We ran PBEsol on a neutral boron monovacancy (site 1 of 3) in AlB3P4 in R3m, rhombohedral (calculated in a cell of 32 atoms) and found that its average DOS within approximately ±0.4 eV of the Fermi level is 0.200 states/eV per atom.